hexagonal CSi in #186, substitutional N on the C site at the Si core of the basal 30° Shockley partial dislocation, 4H polytype, Burgers vector 1/3⟨1-100⟩, line along ⟨11-20⟩, glide plane (0001), core structure: glide set, with its core atoms paired along the line, one defect per 12.3 Å of line
functional: r2SCAN meta-GGA
remark: this method missed its lab check in Si
binding energy to the dislocation (positive if they attract, Fermi level 0.44 eV above the valence band): 0.25 eV
binding energy to the dislocation (positive if they attract, Fermi level 2.44 eV above the valence band): 0.25 eV

hexagonal GaN in #186, F_i at the mixed-type threading dislocation (b = a+c), Burgers vector 1/3⟨11-23⟩, line along [0001], glide plane (1-100), lowest core structure found, one defect per 10.4 Å of line
functional: dielectric-dependent r2SCAN hybrid on r2SCAN geometries
remark: the same calculation in r2SCAN missed its lab check in Si; the core shifts or is rebuilt, so it depends on the defects' spacing; may not be converged with the cell's size
binding energy to the dislocation (positive if they attract, Fermi level at mid-gap, charge 0 at the core and -1 in the bulk): 3.73 eV

cubic Si in #227, O_i at the 90° Shockley partial, Burgers vector 1/6⟨112⟩, line along ⟨110⟩, glide plane (111), core structure: glide set, with the single-period reconstruction, one defect per 15.4 Å of line
functional: r2SCAN meta-GGA
remark: this method missed its lab check; may be wrong, to judge by measurements
binding energy to the dislocation (positive if they attract, charge 0): 0.94 eV

cubic AsGa in #216, substitutional Mg on the Ga site at the Ga-core 30° Shockley partial, Burgers vector 1/6⟨112⟩, line along ⟨110⟩, glide plane (111), core structure: glide set, with its core atoms paired along the line, one defect per 16.0 Å of line
functional: dielectric-dependent r2SCAN hybrid on r2SCAN geometries
remark: the same calculation in r2SCAN missed its lab check in Si; includes the potential of a charged line, which depends on the cell
binding energy to the dislocation (positive if they attract, charge -1): 0.23 eV